According to r²SCAN+rVV10, Ti3MoCuNi in I4/mmm, #139 (biaxially strained by +2% in the (110) plane) has a calculated band gap of 0.0 eV.
At the DFT-HSE06 level, MgZn2Te3 in Cmc21, #36 shows a calculated band gap of 2.5 eV.
At the DFT (LDA) level, Cs2SrHgCl6 in Fm-3m shows a calculated band gap of 2.9 eV.
According to DD-RSH-CAM, Y2TeSeF2 in C2/m, #12 (biaxially strained by +0.5% in the (010) plane) has a calculated band gap of 1.9 eV.
At the DFT-HSE06 level, K2CdSnS4 in I-42m (at 3 GPa) shows a calculated band gap of 3.4 eV. When K2CdSnS4 (monoclinic) at ambient pressure is measured, the band gap is 2.2 eV.
According to HSE12s, ordered Ga0.25Al0.75P0.25Sb0.75 in Cm, #8 has a calculated band gap of 1.1 eV.
At the DFT-PBEsol level, Mg5PdIn in P4/mmm, #123 shows a calculated band gap of 0.0 eV.
At the DFT (LDA) level, MgCeSn in I4/mmm, #139 (biaxially strained by +2% in the (100) plane) shows a calculated band gap of 0.0 eV.
According to DFT-HSE06, ordered In0.25Ga0.5Al0.25Sb0.5As0.5 in Cm, #8 (-3% axial strain along [001] at fixed cross-section) has a calculated band gap of 0.9 eV.
At the DFT-HSE06 level, cubic Mg2Si (biaxially strained by +2% in the (001) plane) shows a calculated band gap of 0.4 eV. When unstrained Mg2Si (Fm-3m) is measured, the band gap is 0.8 eV (approximate value).
According to DFT-HSE06, MgBeGe2As4 in I-4, #82 has a calculated band gap of 1.3 eV.
At the DFT-PBEsol level, Al2TaC3 in P-3m1, #164 (biaxially strained by -2% in the (10-10) plane) shows a calculated band gap of 0.0 eV.
At the DD-r²SCANH level, ZrSnO4 in Pc, #7 shows a calculated band gap of 5.7 eV.
At the DFT-HSE06 level, ordered Cd0.25Zn0.25Hg0.5S0.25Te0.75 in Amm2, #38 (biaxially strained by -1.6% in the (001) plane) shows a calculated band gap of 0.6 eV.
At the DFT-HSE06 level, TaV3CN in Imm2, #44 (with the lattice vectors of TaMo3CN) shows a calculated band gap of 0.0 eV.
At the PBEsol+D3 level, Al3P2Sb in I-4m2 (+2% biaxial strain in the (001) plane) shows a calculated band gap of 1.0 eV.
At the LC-ωPBE level, ZnMoO4 in P2/c, #13 ([001] axis strained uniaxially by +3%) shows a calculated band gap of 9.1 eV. Experimentally, unstrained ZnMoO4 (wolframite, P2/c) has a band gap of 3.22 eV.
At the DFT-PBEsol level, AuCu5Sn2 in I4/mmm, #139 (with the lattice vectors of AuCu5Ga2) shows a calculated band gap of 0.0 eV.
At the DFT-HSE06 level, Zn8SeTe7 in P3m1 shows a calculated band gap of 1.6 eV.
At the PBEsol+DMFT level, Ti2Ag5Au in Cmmm, #65 shows a calculated band gap of 0.0 eV.
According to DFT (LDA), CrB-type YGe (shear strain of +3.6% between the [010] and [100] directions) has a calculated band gap of 0.0 eV. Experiment gives unstrained YGe (Cmcm) a band gap of 0 eV (metallic, no gap).
At the LAK level, SnSiO4 in C2221 shows a calculated band gap of 3.7 eV.
According to vdW-DF3-opt1, Sr2HfO4 in Pbam, #55 (biaxially strained by +3% in the (001) plane) has a calculated band gap of 3.4 eV.
At the DFT-HSE06 level, ZnSi in P21/m, #11 shows a calculated band gap of 0.0 eV.